First-principles data

A substitutional Cu impurity at the Zr site in monoclinic zirconia (charge 0, spin 1/2, about C1 symmetry, nucleus: Zr with 7 O at 2.05 to 2.28 Å, 2.11 Å from the atom with the most spin) was studied in HSE06 (remark: hardly checked against measurements for such a metal; the isotropic part is numerically unsure by about 3 MHz; the isotropic part lacks core polarization), where its principal ⁹¹Zr hyperfine value (smallest in size) equals 10.4 MHz, its principal ⁹¹Zr hyperfine value (middle in size) equals 11.4 MHz and its principal ⁹¹Zr hyperfine value (largest in size) equals 12.7 MHz.